Computed values

When Rb2Ho2PaSe6 (space group C2/m) is calculated with r²SCAN+rVV10, the ΔEf is -1.93 eV atom⁻¹. We ran r2SCAN on Ca4BiAsO (space group I4mm) and found that its volume per atom is 24.8 Å3/atom.